DFT results

Sc4N2Se3 (space group C2/m) by r2SCAN (remark: doubtful) → direction-averaged hole mass m_h (harmonic mean) 0.708 m₀